First-principles data

compound, symmetry, case, functional, remark, result
RbReO4, I41/a, "(001) surface, 6.5 Å film", r²SCAN, -, specific surface energy 0.18 J m-2
In₂S₂Se, C2/c, "(001) slab, film 14.9 angstroms in thickness", LDA, -, electron affinity (EA) 5.79 eV
CaAg₄Al₈Si, P4mm, "neutral silicon-on-silver antisite (site 4 of 4), 28-atom supercell, referenced to the pure elements", HSE06, doubtful: it includes the strain energy of another functional's geometry, formation enthalpy 0.23 eV
CdHgGeTe₄, C2, -, r²SCAN, -, average volume per atom 35.4 Å³/atom
Y8NSe3S3, R-3m, "neutral S-on-Se antisite, 30-atom cell", HISS, -, DOS within ~0.4 eV of EF 0.283 states/eV per atom
CaIn₂Te₄, I422, -, PET-MAD-S 1.6+D3(BJ) (machine-learned potential), -, average volume per atom 33.2 Å³/atom
Sc₅Pd₂As, Fmmm, "neutral scandium interstitial, 32 atoms/cell", vdW-DF-cx, -, DOS within ~0.4 eV of EF 1.006 states/eV per atom
HfAu5, Cmmm, "(010) surface, 18.1 Å film", HSE06, -, calculated band gap 0.00 eV
RbCaVCl₆, P312, "neutral chlorine interstitial, 27 atoms/cell", PBEsol, -, net spin magnetization integrated over the cell 5 μ_B; largest local magnetic moment (spin contribution) 1.425 μ_B
La2FeSnO6, R-3, "(11-20) surface, 8.7 Å film", r²SCAN, not the ground state, ⟨dNN⟩ 2.061 Å; film thickness (nucleus to nucleus) 7.760 Å; minimum distance between any two atoms 1.911 Å
HfTaMn₂, Fm-3m, -, r²SCAN, -, net magnetization 0.14 Bohr magnetons per atom
Sc₂Mo₂BC₂, P1, -, PET-OMAD-S (machine-learned potential), -, incompressibility 149 GPa
Pb₇S₂Se₂Te₃, P-1, "neutral lead vacancy (next to 2 Se and 4 Te), 28-atom supercell, referenced to the pure elements", PET-OMat-S (machine-learned potential), -, formation enthalpy 1.66 eV
Ca3Au4Ge2, C2/m, "(001) surface, 15.9 Å film", PBEsol, -, specific surface energy 0.70 J m-2
Au3Cu, R-3m, "(11-20) surface, 4.3 Å film", r²SCAN, -, DOS within ~0.2 eV of EF 0.298 states/eV per atom
MgMnCu2S4, I-42m, -, PBEsol, -, average volume per atom 18.4 Å³/atom
Pt₇Cu, Fm-3m, "indium-on-copper substitution, on 1 of 4 sublattice sites", LDA, -, DOS within ~0.4 eV of EF 1.100 states/eV per atom
HfRh₆Al₅, Cmmm, "(010) slab, film 6.3 angstroms in thickness", SOGGA, doubtful: it includes the strain energy of another functional's geometry, specific surface energy 2.25 J m-2
Ti3Pt5, P4/mmm, "(110) surface, 11.7 Å film", r²SCAN, -, E_vac − EF 4.59 eV
fergusonite lutetium niobate, -, "(110) slab, film 14.0 angstroms in thickness", HSE06, -, calculated band gap 5.15 eV
Rb₅H₃Cl₂, C2/m, "(100) slab, film 6.2 angstroms in thickness", HSE06, -, electron affinity (EA) 1.16 eV
Cs2BaSn2S4, C2/m, "(010) surface, 4.1 Å film", LDA, -, E_vac − E_VBM 4.14 eV
Pd4Au4Bi, -, "(100) film, about 9 Å thick (on the ordered crystal's own axes), with Cu for the outermost Au", r²SCAN, -, calculated band gap 0.00 eV
SrCa₃Au₄, P4/mmm, "neutral hydrogen in an interstitial position, 32-atom supercell, referenced to the pure elements", PBEsol, -, formation enthalpy -0.23 eV
TaNb₂Mo₃Co₁₅Pt₃, P1, -, PET-OMat-S (machine-learned potential), -, transverse elastic wave velocity in the polycrystal 3.164 km s⁻¹; Debye temperature ΘD from the average sound velocity 452.3 K
NbRh, P2/m, "Hf substituting for Nb (site 1 of 2), 1 in 12", HSE06, "doubtful: the cells may differ in a second way, such as a distortion that only some of them made, so their differences needn't come from the stated change", DOS within ~0.4 eV of EF 0.550 states/eV per atom
Mn5Si3-type Zr₅Si₃, P6₃/mcm, "ruthenium-on-zirconium substitution (8-fold site), with 10% ruthenium", HSE06, -, DOS within ~0.4 eV of EF 0.391 states/eV per atom
RhPtAg, P4/nmm, "copper-on-silver substitution, with 12.5% copper", r2SCAN+SOC, -, DOS within ~0.4 eV of EF 0.893 states/eV per atom
PtCoO₂ delafossite, -, "nickel-on-cobalt substitution, on 1 of 7 sublattice sites", r²SCAN, -, ΔE_sub 0.65 eV
NbRhAl₂, P4/mmm, "(110) slab, film 4.1 angstroms in thickness", HSE06, -, E_vac − EF 4.26 eV
AuCuSn2, P-3m1, -, r²SCAN, -, average volume per atom 20.8 Å³/atom
Mg₅SSe₄, Immm, -, HSE06, -, calculated band gap 2.69 eV